Calculations on Cu(111) [Fm-3m]/Ga2O3(100) [C2/m] with r²SCAN+rVV10 (remark: this method failed a lab check: work of separation) yield a W_sep of 0.818 J m-2.
With r²SCAN+rVV10, we obtain for Pm-3m SrMg(100) on Fm-3m Cu(111), fit 4 a W_sep of 2.17 J m-2, a shortest nearest-neighbour distance across the interface of 2.45 Å and a work function difference (SrMg minus Cu) of -1.44 eV.
Calculations on Pm-3m TlBr(100) on R-3c Al2O3(0001) with r²SCAN+rVV10 yield a W_sep of 0.760 J m-2, a shortest nearest-neighbour distance across the interface of 2.42 Å and an interfacial dipole of -0.353 eV.
Calculations on Pt2Si(112) [I4/mmm]/SiGe(110) [F-43m], lattice match 2 with r²SCAN+rVV10 (remark: this method failed a lab check: work of separation) yield a W_sep of 2.39 J m-2.